{"formula": "gas-phase reaction Al(CH3CH(CH2)CH3)2(MeCp) → Al(CH3CH(CH2)CH3)(CH3CHCH2)(MeCp) + CH3", "xc": "a collision-limit estimate on PBE0-D3(BJ) with Lindemann falloff", "remark": "not checked against measurements", "upper bound on the rate constant as log10(k/s⁻¹), 300 °C, 100 Pa N2": -10.0}
{"formula": "the gas-phase reaction SiH2I2 → SiHI2 + H", "xc": "a collision-limit estimate on ωB97M-V//PBE0-D3(BJ) with Lindemann falloff", "remark": "not checked against measurements", "upper bound on the rate constant as log10(k/s⁻¹), 300 °C, 100 Pa N2": -18.3}
{"formula": "gas-phase reaction PtO2 → PtO + O", "xc": "a collision-limit estimate on r2SCAN-D4//PBE0-D3(BJ) with Lindemann falloff", "remark": "not checked against measurements", "upper bound on the rate constant as log10(k/s⁻¹), 300 °C, 100 Pa N2": -32.5}
{"formula": "gas-phase reaction cyclo[CHCHCHCHCHCHCHCH] → cyclo[CCHCHCHCHCHCHCH] + H", "xc": "a collision-limit estimate on ωB97M(2)//PBE0-D3(BJ) with Lindemann falloff", "remark": "not checked against measurements", "upper bound on the rate constant as log10(k/s⁻¹), 300 °C, 100 Pa N2": -19.9}